DFT results

a-InGaZnO₄ (cooling rate 270 K/ps), In atom (bonded to 6 O; to 5 O without the defect; 3.84 Å from the defect) at an O vacancy holding two H (charge 0; as two H on metals; the missing O was bonded to 2 In and 1 Ga; nearest metals Ga at 1.8 Å, In at 2.3 Å, Zn at 2.8 Å, In at 2.9 Å and Zn at 3.5 Å); HSE06 on r²SCAN geometries (remark: such values missed their lab check, which had only other elements; a learned potential made the glass; includes a lasting rearrangement of the glass); ¹¹⁵In quadrupolar coupling constant C_Q 207 MHz